Simulation summary

Formula & Space group & Case & Method & Remark & Magnetic moment [μB/atom] \\
\hline
C$_{20}$H$_{16}$Br$_4$FeS$_8$Se$_8$ & P-1, No. 2 & -2.4% biaxial strain in the (010) plane & rVV10 & doubtful: the cell isn't fully relaxed & 0.1 \\